Computed values

Zn at the Σ5 (001) twist grain boundary in bcc Mo, one solute atom per 0.99 nm² by DFT (r2SCAN) (remark: this method missed its lab check) -> segregation energy from a substitutional site in bulk Mo (negative if bound) (most stable site) -0.56 eV